Calculated properties

At the DD-RSH-CAM level, a lead atom occupying a silicon lattice site (site 2 of 2) in SnSiGe2 in C222 (with 16.7% lead) (remark: doubtful: the k-mesh, or the interpolation on it, may be too coarse) shows a computed largest gap near E_F of 0.421 eV and a computed energy gap between occupied and unoccupied states of 0.421 eV. According to OFR2, the neutral lead vacancy in PbNbO3 in Pm-3m (supercell size: 40 atoms, reference: pure elements) (remark: doubtful: it includes the strain energy of another functional's geometry) has a ΔE_f of -1.52 eV. At the GGA-PBEsol level, the Hf2MnRh(1 1 0) surface in Fm-3m (6.7 Å thick) shows a surface energy σ of 2.32 J m-2. According to r²SCAN+rVV10, the Ti3Al7(1 1 0) surface in C2/m (11.2 Å thick) (remark: doubtful: it includes the strain energy of another functional's geometry) has a surface energy σ of 2.01 J m-2. At the MS0 level, W substituting for Sc in ScPtGa in P-62m (16.7% W) shows a mean density of states in a window of roughly ±0.4 eV centred on E_F of 0.474 states/eV per atom. At the PBEsol+SOC level, SmAgPb in P6_3mc shows a net spin moment of 1.89 μB/atom. According to r2SCAN meta-GGA, a phosphorus atom occupying a tellurium lattice site in PtTe in R-3m (1 in every 26 substituted) has a mean density of states in a window of roughly ±0.4 eV centred on E_F of 0.418 states/eV per atom. At the r2SCAN meta-GGA level, a bismuth atom occupying a tellurium lattice site in Sn3Te2S2 in P-1 (1 in every 10 substituted) shows an energy of substitution of 0.73 eV. At the PET-OMat-S (machine-learned potential) level, a neutral indium-on-arsenic antisite defect (next to 1 Ga and 3 In) in In3Ga4P4As3 in R3m (supercell size: 42 atoms, reference: pure elements) shows a ΔE_f of 1.96 eV. At the PET-MAD-S 1.6 (machine-learned potential) level, a neutral native tantalum interstitial in TaP (tantalum phosphide) in I4_1md (36-site supercell, μ_Ta at the Ta-rich limit) shows a ΔE_f of 6.60 eV. According to SevenNet-l3i5 (machine-learned potential), Hf5SnSb2 in I4/mcm has a formation energy of -0.46 eV per atom. According to r2SCAN meta-GGA, the (111) surface of Ta2Co6B in Fm-3m (4.2 Å film) has a net spin moment of 0.48 μB/atom. According to HSE06 hybrid DFT, a nanosheet of SnSSe has an electron affinity χ of 5.00 eV. At the TASK level, a gold atom occupying a magnesium lattice site in MgBeZn2O4 in I-42m (1 in every 4 substituted) shows a M_tot per cell of 0.941 μ_B and a maximum local spin moment of 0.313 μ_B. According to GGA-PBEsol, HfTi4N5 in I4/mmm has a mean density of states in a window of roughly ±0.4 eV centred on E_F of 0.407 states/eV per atom. At the r2SCAN meta-GGA level, the (100) surface of Ni3In in I4/mmm (3.8 Å film) shows a net spin moment of 0.42 μB/atom. According to HSE06 hybrid DFT, a (010) thin film of Ir2Pt (approximately 12 Å thick, with Co on the outermost Ir sites) has a net spin moment of 0.69 μB/atom. At the optPBE-vdW level, a (110) thin film of Ru2AuAl3 (ca. 11 Å thick, in the ordered crystal's own setting, outermost Al sites occupied by Ga) shows a work function of 4.85 eV. At the DFT-LDA level, a germanium atom occupying a gallium lattice site in GaAl2BAs4 in Pmm2 (1 in every 4 substituted) (remark: doubtful: it includes the strain energy of another functional's geometry) shows an energy of substitution of 1.25 eV. According to HSE06 hybrid DFT, the (110) surface of HfTiNbPd in P4mm (6.9 Å film) has a work function of 4.10 eV. At the MVS level, a zinc atom occupying an indium lattice site in Y2ZrInC in P4/mmm (1 in every 6 substituted) shows a mean density of states in a window of roughly ±0.4 eV centred on E_F of 0.396 states/eV per atom. According to HSE06 hybrid DFT, Mg5Cd3S8 in P-4 has a computed largest gap near E_F of 3.517 eV and a computed energy gap between occupied and unoccupied states of 3.517 eV. According to HISS, VSnS4 in Pmn2_1 has a net spin moment of 0.17 μB/atom. According to rVV10, a tellurium atom occupying a selenium lattice site (site 2 of 5) in TaSn4Se10 in P-3m1 (1 in every 30 substituted) has an energy of substitution of 0.52 eV.